First-principles data

Al2GaN3 [#119], (100) surface, 9.4 Å thin film by TM => ionization potential 5.67 eV
Hf3Ru2Pd [P4/mmm] by PET-OMAD-S (machine-learned potential) => volume 17.0 Å³ per atom
GaAl7As8 [Pmm2] by DFT-r2SCAN => energy of formation -0.61 eV per atom
HfTi2Mo9 [Immm] by DFT-HSE06 => energy of formation -0.08 eV per atom
Al2CoNi2Pt [#99] by SOGGA (remark: doubtful: it includes the strain energy of another functional's geometry) => energy of formation -0.44 eV per atom
ordered In0.8Ga0.2P0.4As0.6 [#5] by PET-MAD-S 1.6 (machine-learned potential) => lowest optical phonon at the zone centre (negative if imaginary) 69.08 cm⁻¹
orthorhombic strontium stannate [#62], sulfur substituting for oxygen (5-fold site), 1 out of 24 by DFT-r2SCAN => substitution energy 3.89 eV
InS2Y4 [#11], neutral yttrium vacancy (4-fold site), periodic cell with 28 atoms by DFT-PBEsol => density of states within about 0.4 eV of the Fermi level 0.631 states/eV per atom
B1 scandium monosulfide by TM => density of states within about 0.4 eV of the Fermi level 0.524 states/eV per atom
Al3As6GaIn2 [#1], thallium substituting for aluminum (site 2 of 3), 1 out of 12 by DFT (LDA) (remark: doubtful: it includes the strain energy of another functional's geometry) => substitution energy 1.39 eV
GaO5SrTa [#15] by DFT-PBEsol (remark: without LO-TO splitting) => top optical phonon 897 cm⁻¹
Al3Mn2Si2 [#8] by DFT-r2SCAN => net moment 0.03 μB per atom